Simulation summary

1. Zr5Bi3P (zirconium bismuth phosphide) in P6_3/mcm, #193: PBEsol, at 300 K with vibrations PBEsol volume at 300 K including vibrational effects 21.77 Å3/atom
2. K2PbH2S3 in P1: HSE06 theoretical minimum vertical gap between the valence and conduction bands 3.02 eV
3. PtS (platinum sulfide) in P4_2/mmc, #131: r2SCAN+D4 electron effective mass 0.94 m_e
4. LaYO2Te in P4/nmm, #129, temperature: 300: r2SCAN+rVV10 four-phonon scattering fraction for heat-carrying modes at 300 K from the Boltzmann transport equation with r2SCAN 9 %, mean free path above which phonons carry half of the heat at 300 K (Boltzmann transport, r²SCAN) 12.2 nm
5. Cd7Se6Cl2 in Pm, #6: r2SCAN+rVV10 (remark: or more) highest hole effective mass in any crystal direction 50 m_e
6. intermetallic AcAuHg in P-6m2, #187: anisotropic Eliashberg theory in PBEsol T_c (aniso. Eliashberg) 0.3 K
7. TlCuZrS3 (thallium copper zirconium sulfide) in Cmcm, #63: r2SCAN, of the electrons alone, at long wavelengths refr. index 3.060, refractive index anisotropy (Δn) 0.469
8. K4HCl2 in R-3m, #166: PET-MAD, harmonic (on a structure that the potential relaxed and DFT didn't) frequency of the softest zone-centre optic mode with a machine-learning interatomic potential (negative when imaginary) 43 1/cm, highest Γ-point phonon frequency without LO-TO splitting (machine-learning potential) 593 1/cm, lowest cell-doubling zone-boundary phonon frequency (MLIP, imaginary modes shown as negative) 24 1/cm, frequency of the most unstable phonon mode with a machine-learned interatomic potential (negative, or 0 if all modes are stable) 0 1/cm, highest phonon frequency from a machine-learned interatomic potential 612 1/cm, MLIP-predicted mean phonon wavenumber 164 1/cm
9. KAgO (potassium silver oxide) in Cmme, #67: r2SCAN+rVV10 total magnetic moment per atom 0.00 μB/atom
10. NaLiB2C2N2H6 in P-3m1: r2SCAN, on the structure from HSE06, of the electrons alone, at long wavelengths refractive index from the r2SCAN meta-GGA 1.554, Δn (r2SCAN) 0.181
11. Cs2B2S3O13 in P2_1/c, #14: r2SCAN+rVV10 (remark: without LO-TO splitting) highest-frequency Γ mode without LO–TO splitting 1379 1/cm
12. YSeI in Pmmn: PBE formation energy per atom -1.73 eV per atom
13. Na2(H2O2)2(O2) in C2/m, #12: HSE06 V/N 12.5 Å3/atom
14. LiAuF2 (lithium gold fluoride) in R-3m, #166: r2SCAN energy above the convex hull of competing phases 22 meV per atom
15. tetragonal CsAuCl3 perovskite in I4/mmm: r2SCAN+rVV10 total (electronic + ionic) dielectric constant 13.5
16. KNaBe2F6 (potassium sodium beryllium fluoride) in Cm, #8: r2SCAN+rVV10 total magnetic moment per atom 0.00 μB/atom